{"formula": "α-cristobalite SiO2(101) with a single-silanol density of 4.9 nm⁻²", "case": "reaction O-SiHCl2* + H → O-SiHCl* + HCl (ligand's removal by a hydrogen atom; following O-H* + SiHCl3 → O-SiHCl2* + HCl; the grafted Si is bonded to one O of the surface), A_cell = 1.63 nm²", "xc": "r2SCAN+rVV10", "position of the slab's highest filled level on the vacuum scale prior to the reaction step [eV]": -8.08, "lowest unoccupied energy level of the starting slab with respect to vacuum [eV]": -1.37, "change in the supercell dipole moment along the outward surface normal from the pre-reaction surface to the TS [e Å]": 0.01}